compound	symmetry	functional	remark	mixing energy relative to TiGeO₄ and ZrGeO₄ in the Cmmm structure [meV/atom]
ordered Zr₀.₅Ti₀.₅GeO₄	Immm	rigid-ion Morse (force field)	doubtful: the cell and its end members may not have kept one structure	13.37